Simulation summary

compound, symmetry, case, theory, remark, result, measured
V4C3, Cmmm, -, GFN1-xTB (tight binding), -, lowest optical phonon frequency at Γ (imaginary shown as negative) 150.2 1/cm, -
SbAsN6, No. 146, -, DFT-PBEsol, -, elastic constant C13 53.39 GPa; elastic constant C33 393.8 GPa; elastic constant C44 68.10 GPa; VRH Poisson's ratio 0.295; v_L (polycrystal) 5.920 km/s; transverse elastic wave velocity in the polycrystal 3.194 km/s, -
ordered Ga0.4Al0.6P, No. 119, using the Ga2Al3As5 cell parameters, DFT-PBEsol, -, lowest optical phonon frequency at Γ (imaginary shown as negative) 77.40 1/cm, -
NbTaMg4N6, No. 8, -, DFT-HSE06, -, directionally averaged hole effective mass (harmonic mean) 1.778 mₑ, -
CsCl-type LiPd, No. 221, -, SevenNet-0 (machine-learned potential), without LO-TO splitting, highest optical phonon frequency at Γ 318 1/cm, -
InPtTa, No. 216, -, HLE17, -, calculated minimum direct energy gap 0.347 eV, -
W2RuAl, I4/mmm, -, SevenNet-l3i5 (machine-learned potential), without LO-TO splitting, highest optical phonon frequency at Γ 298 1/cm, -
CuCoLa2C, No. 123, -, r²SCAN+rVV10, -, formation energy per atom -0.18 eV atom⁻¹, -
Co3GaAl2, P4/mmm, -, HSEsol, -, calculated energy gap 0.00 eV, -
Zn6TiMg2, No. 191, -, HISS, -, mean atomic volume 16.2 Å³/atom, -
ZnGeO3 (zinc metagermanate), No. 38, uniaxial strain ε = +2.4% along [010], r²SCAN+D3(BJ)-ATM, -, low-frequency dielectric constant 6.6, -
tetragonal zirconium(IV) oxide, -, -, DFT-PBEsol, -, calculated energy gap 3.98 eV, band gap 5.8 eV (tetragonal)
CdSnZn2Te4, I-4, -1.5% uniaxial strain along [001], DFT (LDA), -, ΔE vs. the undeformed cell 0.366 meV per atom; axial stress under uniaxial loading (tensile positive) -0.234 GPa, -
CdBeSeTe, No. 25, uniaxial strain ε = +1% along [001], DFT-PBEsol, without LO-TO splitting, highest optical phonon frequency at Γ 468 1/cm, -
NiK2Se2, No. 71, -, DFT-PBEsol, -, calculated energy gap 0.36 eV, -
In2Al3AsBi4, No. 160, using the In2Al3AsSb4 cell parameters, DFT-r2SCAN, -, mean distance to the closest neighbouring atom 2.667 Å; average of the 4 shortest interatomic distances from the Bi site 2.732 Å, -
WNbSe2Te2, No. 156, -, PBEsol+DMFT, -, calculated energy gap 0.00 eV, -
In2B2P3As, No. 115, -, PET-OMAD-S (machine-learned potential), -, lowest optical phonon frequency at Γ (imaginary shown as negative) 38.40 1/cm, -
WC-type ruthenium monoboride, -, -, DFT-PBEsol, -, ρ(300 K) 6.2 uOhm cm, -
ordered Zn0.75Hg0.25S, No. 38, -, DFT-r2SCAN, -, maximum zone-centre vibrational frequency of the computational cell 343.6 1/cm; formation energy referenced to the P42/mnm phases of ZnS and HgS 23.36 meV per atom, -
AuAg4, I4/m, -, EAM (force field), -, lowest optical phonon frequency at Γ (imaginary shown as negative) 91.79 1/cm, -
ScBi3S3Te3, No. 6, -, rVV10, -, mean atomic volume 30.2 Å³/atom, -
CuMg3Ca2, No. 166, -, OFR2, -, formation energy per atom -0.05 eV atom⁻¹, -
delafossite CoPtO2, -, -, OFR2, "doubtful: the average over energy may be far from the value at the Fermi level itself, and can even change the other way", D(E) averaged from about 0.2 eV below to about 0.2 eV above E_F 0.165 states/eV per atom, -